Q: What does LAK give for CoNiSnSi (space group P4mm) (on the lattice of CoNiGeSi)?
A: The average Fermi velocity is 4.010 10⁵ m/s.

Task: estimate the RPBE result for Mo<sub>2</sub>RhPt (space group Pmm2) (-1.6% biaxial strain in the (100) plane) (remark: doubtful).
Answer: average Fermi velocity 4.263 10⁵ m/s

Q: What does PW91 give for In<sub>3</sub>Bi (space group Fm-3m) (remark: doubtful)?
A: The average Fermi velocity is 9.699 10⁵ m/s.

Task: estimate the PBE result for EuMnO<sub>2</sub> (space group R-3m) (+2% biaxial strain in the (0001) plane, other dimensions held) (remark: not the ground state).
Answer: average Fermi velocity 1.203 10⁵ m/s, maximum local spin moment 6.468 μB, elastic strain energy 8.091 meV per atom and average in-plane normal stress (+ tensile, − compressive) 4.890 GPa